Calculated properties

ordered Cd<sub>0.375</sub>Zn<sub>0.625</sub>S in P3m1 by PBEsol -> elastic Debye temperature 288.3 K
AuAg<sub>2</sub>Zn in P4/mmm by PBEsol -> elastic Debye temperature 215.8 K
Sc<sub>2</sub>AgGa<sub>3</sub> in Pmm2 by HSE06 -> elastic Debye temperature 390.2 K
In<sub>2</sub>SnTe<sub>2</sub>S<sub>3</sub> in P1 by r2SCAN -> elastic Debye temperature 143.6 K
Ba4SSe3 in P4/mmm by PBEsol -> elastic Debye temperature 221.9 K
MoPdGeSi in Pmn21 by PBEsol -> elastic Debye temperature 377.2 K
CsLaO2 in R-3m by PBEsol -> elastic Debye temperature 286.4 K
CdZn<sub>3</sub>S<sub>3</sub>Se in R3m by PBEsol -> elastic Debye temperature 289.7 K
Mg<sub>2</sub>SnSiN<sub>4</sub> in I-4 by PBEsol -> elastic Debye temperature 608.5 K
In<sub>2</sub>Ga<sub>2</sub>AsSb<sub>3</sub> in Pm by PBEsol -> elastic Debye temperature 223.3 K
Zr<sub>5</sub>V in C2/m by PBEsol -> elastic Debye temperature 244.5 K
NaIrTe<sub>2</sub> in P-3m1 by SG4 -> elastic Debye temperature 212.2 K
TiFe<sub>4</sub>Au in F-43m by PBEsol (remark: doubtful) -> elastic Debye temperature 448.8 K
W3RhAl4 in Cmmm by PBEsol -> elastic Debye temperature 390.8 K
PbNb<sub>2</sub>O<sub>6</sub> in C2/m by HSE06 -> elastic Debye temperature 371.9 K
In3Ga3SbAs5 in Pmm2 by PBEsol -> elastic Debye temperature 263.1 K
SrLaAgCu in F-43m by PBEsol -> elastic Debye temperature 204.3 K
AuSbO<sub>4</sub> in C2/c by LDA -> elastic Debye temperature 249.2 K
Ba<sub>2</sub>AuAs in R-3m by PET-OMat-S (machine-learned potential) -> elastic Debye temperature 147.1 K
AgGaSe<sub>2</sub>O<sub>8</sub> in C2/m by PBEsol -> elastic Debye temperature 310.3 K
BaPtF in R-3m by PBEsol -> elastic Debye temperature 216.9 K
AuNi2Zn in I-4m2 by PBEsol -> elastic Debye temperature 305.9 K
Ga<sub>3</sub>AlSbAs<sub>3</sub> in Amm2 by GFN1-xTB (tight binding) -> elastic Debye temperature 263.9 K
KAgTe in P-6m2 by LDA -> elastic Debye temperature 192.4 K